| Crystal | Symmetry | Case | Method | Remark | Result |
|---|---|---|---|---|---|
| La2InTe | R-3m | - | SCAN+rVV10 | - | calculated energy gap 0.00 eV |
| TaZr3SnO10 | R3m | - | LDA | - | DOS near EF (about ±0.4 eV) 0.140 states/eV per atom |
| CdHgZnSe3 | P3m1 | on the lattice of CdHgZnS3 | PBEsol | - | mean distance to the closest neighbouring atom 2.431 Å; average nearest-neighbor distance at the 4-coordinate Se site 2.472 Å |
| Ba3GeS4 | P4/mmm | - | HSE06 | - | unit-cell parameter a 4.414 Å; c-axis length 12.36 Å; crystal density 4.226 g/cm³; mean distance to the closest neighbouring atom 2.951 Å |
| orthorhombic Fe3MnNi7Pt | Pmmm, #47 | - | SevenNet-0 (machine-learned potential) | - | bulk modulus 155 GPa |
| tetragonal Cd3FeLu4 | P4/mmm, #123 | - | PBEsol | - | calculated energy gap 0.00 eV |
| In2AlP2As | P3m1 | +1.6% biaxial strain in the (0001) plane | LAK | - | me* 0.13 mₑ |
| trigonal SeSn3Te2 | P3m1, #156 | P3m1-ordered, unlike-pair fraction 33% | LDA | doubtful: it includes the strain energy of another functional's geometry | E − E(P-3m1 order, 33% unlike pairs) -0.007 meV/atom |
| trigonal Mg3Nb6O11 | P-3m1, #164 | (0001) in-plane biaxial strain of -0.75% | MN12-SX | - | calculated energy gap 1.28 eV |
| MgSnO2 | I4mm | - | LDA | - | formation energy -2.11 eV per atom |
| tetragonal SrTe3 | P-42_1m, #113 | - | HSE06 | - | atomic volume 33.2 A^3/atom |
| orthorhombic Co2Cr | Cmcm, #63 | (001) in-plane biaxial strain of +1% | HSE06 | - | DOS near EF (about ±0.2 eV) 0.608 states/eV per atom; strain energy 3.841 meV/atom; avg. in-plane stress (+ = tension) 5.746 GPa |
| tetragonal GeO4Si | P-42_1m, #113 | - | r2SCAN | - | unit-cell parameter a 4.295 Å; c-axis length 5.561 Å; crystal density 5.332 g/cm³; mean distance to the closest neighbouring atom 1.790 Å; d_min(O–first shell) 1.774 Å; d_max from O to its first coordination shell 1.886 Å |
| LaMnTiPb2 | I-4m2 | - | MS-PBEl | not the ground state; doubtful: it includes the strain energy of another functional's geometry | formation energy -0.23 eV per atom |
| Cs6H4ClF | C2/m | - | optB88-vdW | - | calculated energy gap 2.87 eV |
| rhombohedral In3Mg2 | R-3m, #166 | (11-20) in-plane biaxial strain of -1.5% | SevenNet-0 (machine-learned potential) | - | atomic volume 24.7 A^3/atom |